Formula  Case  Functional  Remark  Result
2H-WS2 (P63/mmc) with 6.25% of the S atoms replaced by I (2.3×10²¹ cm⁻³)  periodically doped bulk layered solid, neutral dopants, cell held at the pristine r2SCAN+rVV10 size and shape, no spin-orbit interaction  TASK on r²SCAN+rVV10 geometries  not checked against measurements  energy of the conduction valley at 0.25 of the way from K to H relative to the band edge in the undoped host 0.022 eV; change on doping of the conduction-band valley energy at 0.25 from K to H relative to E_C 0.333 eV
2H-WSe2 (P63/mmc) with 6.25% of the Se atoms replaced by Cl (2.0×10²¹ cm⁻³)  periodically doped bulk layered solid, neutral dopants, cell held at the pristine r2SCAN+rVV10 size and shape, no spin-orbit interaction  LAK on r²SCAN+rVV10 geometries  not checked against measurements  energy of the conduction valley at 0.25 of the way from K to H relative to the band edge in the undoped host 0.263 eV; change on doping of the conduction-band valley energy at 0.25 from K to H relative to E_C 0.142 eV; undoped-host depth of the valence-band extremum at K below the valence-band edge 0.223 eV; doping-induced change in the energy separation between the valence band maximum and the valence valley at K -0.050 eV
hafnium-doped 2H-WSe2 (P63/mmc) at a doping level of 6.7×10²⁰ atoms/cm³ (4.17% W-site substitution)  periodically doped bulk layered solid, neutral dopants, cell held at the pristine r2SCAN+rVV10 size and shape, no spin-orbit interaction  HSE06 on r²SCAN+rVV10 geometries  not checked against measurements; its carriers are neither clearly free nor bound  energy of the conduction valley at 0.25 of the way from K to H relative to the band edge in the undoped host 0.256 eV; change on doping of the conduction-band valley energy at 0.25 from K to H relative to E_C 0.015 eV; undoped-host depth of the valence-band extremum at K below the valence-band edge 0.190 eV
tellurium-doped 2H-WSe2 (P63/mmc) at a doping level of 6.7×10²⁰ atoms/cm³ (2.08% Se-site substitution)  periodically doped bulk layered solid, neutral dopants, cell held at the pristine r2SCAN+rVV10 size and shape, no spin-orbit interaction  LAK on r²SCAN+rVV10 geometries  not checked against measurements  energy of the conduction valley at 0.25 of the way from K to H relative to the band edge in the undoped host 0.262 eV; change on doping of the conduction-band valley energy at 0.25 from K to H relative to E_C 0.026 eV; undoped-host depth of the valence-band extremum at K below the valence-band edge 0.222 eV; doping-induced change in the energy separation between the valence band maximum and the valence valley at K -0.012 eV